Simulation summary

Calculations on Ga2Ge2O7 [C2/c] with derived from a search for surface states (r2SCAN) (remark: may differ on a face or cut of like energy) yield a share of the crystal's semilocal gap that the face keeps of 89 %.
Calculations on ScInO3 [R-3] with derived from a search for surface states (r2SCAN) (remark: may differ on a face or cut of like energy) yield a share of the crystal's semilocal gap that the face keeps of 85 %.